Within r2SCAN, Si: silicon with 1 Li and 1 H added, and 1 Si removed, in charge state −2, structure 03c713 is found to have a total energy change from the initial state of -0.77 eV.

AlN host cell + 3 N + 1 Sc + 1 Si − 2 Al (total charge +1, structure ID 905931) was studied in PBEsol, where its total energy change from the initial state equals 0.68 eV.

Ge: germanium with 2 C and 1 P added, and 4 Ge removed, in charge state +1, structure 2e04db was studied in r2SCAN, where its total energy change from the initial state equals -0.57 eV.

SiC: 4H-SiC with 2 N and 1 Si added, structure 83bdd6 was studied in r2SCAN, where its total energy change from the initial state equals -1.83 eV.

In2O3: In2O3 with 2 Ga, 1 O and 1 Si added, and 3 In removed, in charge state −1, structure b0fe9b was studied in PBEsol, where its total energy change from the initial state equals 0.72 eV.

C: diamond with 1 S, 2 Si and 1 H added, and 3 C removed, in charge state −1, structure fa4e2e was studied in PBEsol, where its total energy change from the initial state equals 0.01 eV.

Within PBEsol, HfO2: the (−111) surface of monoclinic HfO2 with 1 N, 1 O and 2 H added, structure 4d0846 is found to have a total energy change from the initial state of -4.61 eV.

SiO2: α-quartz with 1 B, 2 O and 1 H added, structure b17130 was studied in PBEsol, where its total energy change from the initial state equals -0.13 eV.

Within r2SCAN, GaN: GaN with 1 O and 3 H added, and 1 Ga and 1 N removed, in charge state +1, structure fb8a50 is found to have a total energy change from the initial state of -0.84 eV.

Al2O3: the α-Al2O3(0001) surface with 1 Cl, 1 F and 2 H added, and 1 O removed, structure 90b3b6 was studied in r2SCAN, where its total energy change from the initial state equals -1.41 eV.

TiN: the TiN(001) surface with 1 N and 4 O added, structure 01b18d was studied in PBEsol, where its total energy change from the initial state equals 1.47 eV.

WS2: monolayer WS2 with 4 O added and 1 S removed, structure a2d721 was studied in PBEsol, where its total energy change from the initial state equals -0.82 eV.

Within PBEsol, MoS2: monolayer MoS2 with 2 C and 1 O added, and 2 S removed, structure 21f6d3 is found to have a total energy change from the initial state of 0.77 eV.